Simulation summary

a bilayer of H-MoSeTe (Se-Mo-Te from the bottom) with its upper layer shifted 5/12 of the cell's long diagonal from AbA AcA stacking (sites lettered from the bottom, anions in capitals, AbA BaB is at 1/3) was studied in r2SCAN+rVV10 (remark: not checked against measurements), where its relative energy with respect to AbA BaB stacking equals 12.30 meV per unit cell, its interlayer distance between facing atomic planes equals 3.454 Å and its electrostatic potential step Δφ across the slab (vacuum above minus below) equals 1437.8 mV.